{"compound": "beryllium metaphosphate (BeP₂O₆)", "space_group": "No. 20", "method": "DFT-r2SCAN", "frequency of the strongest IR mode [cm^-1]": 1001, "maximum IR mode intensity [km/mol]": 1088, "total infrared absorption intensity [km/mol]": 7689, "frequency of the highest polar LO mode [cm^-1]": 1419}
{"compound": "LaAg₅F₈", "space_group": "No. 119", "method": "DFT-r2SCAN", "frequency of the strongest IR mode [cm^-1]": 203, "maximum IR mode intensity [km/mol]": 658, "total infrared absorption intensity [km/mol]": 3040, "frequency of the highest polar LO mode [cm^-1]": 378}
{"compound": "rubidium tetraperoxoniobate (Rb₃Nb(O₂)₄)", "space_group": "No. 121", "method": "DFT-r2SCAN", "frequency of the strongest IR mode [cm^-1]": 533, "maximum IR mode intensity [km/mol]": 851, "total infrared absorption intensity [km/mol]": 2581, "frequency of the highest polar LO mode [cm^-1]": 893}
{"compound": "cesium beryllium phosphate (CsBePO₄)", "space_group": "No. 62", "method": "DFT-r2SCAN", "frequency of the strongest IR mode [cm^-1]": 1034, "maximum IR mode intensity [km/mol]": 886, "total infrared absorption intensity [km/mol]": 5369, "frequency of the highest polar LO mode [cm^-1]": 1241}
{"compound": "Ba₃Fe₂TeO₉", "space_group": "No. 186", "method": "r2SCAN+U and HSE06", "frequency of the strongest IR mode [cm^-1]": 597, "maximum IR mode intensity [km/mol]": 2289, "total infrared absorption intensity [km/mol]": 12722, "frequency of the highest polar LO mode [cm^-1]": 742}
{"compound": "RbCrCl₃", "space_group": "No. 2", "method": "r2SCAN+U+rVV10 and HSE06", "frequency of the strongest IR mode [cm^-1]": 311, "maximum IR mode intensity [km/mol]": 122, "total infrared absorption intensity [km/mol]": 532, "frequency of the highest polar LO mode [cm^-1]": 341}
{"compound": "ZrGeTe₃Se", "space_group": "No. 36", "method": "r2SCAN+rVV10 and r2SCAN", "frequency of the strongest IR mode [cm^-1]": 184, "maximum IR mode intensity [km/mol]": 234, "total infrared absorption intensity [km/mol]": 788, "frequency of the highest polar LO mode [cm^-1]": 251}
{"compound": "C₈H₂₄FeGe₄N₂S₁₀", "space_group": "No. 82", "method": "r2SCAN+rVV10 and HSE06", "frequency of the strongest IR mode [cm^-1]": 383, "maximum IR mode intensity [km/mol]": 1483, "total infrared absorption intensity [km/mol]": 4967, "frequency of the highest polar LO mode [cm^-1]": 3176}
{"compound": "Ba2AsF7", "space_group": "C2/c", "method": "DFT-r2SCAN", "frequency of the strongest IR mode [cm^-1]": 278, "maximum IR mode intensity [km/mol]": 539, "total infrared absorption intensity [km/mol]": 2961, "frequency of the highest polar LO mode [cm^-1]": 594}
{"compound": "BaIn₂As₂", "space_group": "No. 10", "method": "r2SCAN+rVV10 and r2SCAN", "frequency of the strongest IR mode [cm^-1]": 172, "maximum IR mode intensity [km/mol]": 189, "total infrared absorption intensity [km/mol]": 1271, "frequency of the highest polar LO mode [cm^-1]": 215}
{"compound": "melilite-type Y₂Be₂SiO₇", "method": "DFT-r2SCAN", "frequency of the strongest IR mode [cm^-1]": 975, "maximum IR mode intensity [km/mol]": 1379, "total infrared absorption intensity [km/mol]": 9758, "frequency of the highest polar LO mode [cm^-1]": 1101}
{"compound": "Li4TaNb3O12", "space_group": "R3", "method": "DFT-r2SCAN", "frequency of the strongest IR mode [cm^-1]": 577, "maximum IR mode intensity [km/mol]": 8322, "total infrared absorption intensity [km/mol]": 30554, "frequency of the highest polar LO mode [cm^-1]": 898}
{"compound": "chalcopyrite copper gallium sulfide", "method": "DFT-r2SCAN", "frequency of the strongest IR mode [cm^-1]": 327, "maximum IR mode intensity [km/mol]": 344, "total infrared absorption intensity [km/mol]": 946, "frequency of the highest polar LO mode [cm^-1]": 390}
{"compound": "Ba₂SrO₃", "space_group": "No. 71", "method": "DFT-r2SCAN", "frequency of the strongest IR mode [cm^-1]": 139, "maximum IR mode intensity [km/mol]": 1001, "total infrared absorption intensity [km/mol]": 4287, "frequency of the highest polar LO mode [cm^-1]": 433}
{"compound": "BaCu₂SnSeS₃", "space_group": "No. 1", "method": "r2SCAN+rVV10 and r2SCAN", "frequency of the strongest IR mode [cm^-1]": 299, "maximum IR mode intensity [km/mol]": 258, "total infrared absorption intensity [km/mol]": 1433, "frequency of the highest polar LO mode [cm^-1]": 375}
{"compound": "BeSe", "space_group": "P-3m1", "method": "r2SCAN+rVV10 and r2SCAN", "frequency of the strongest IR mode [cm^-1]": 489, "maximum IR mode intensity [km/mol]": 657, "total infrared absorption intensity [km/mol]": 758, "frequency of the highest polar LO mode [cm^-1]": 570}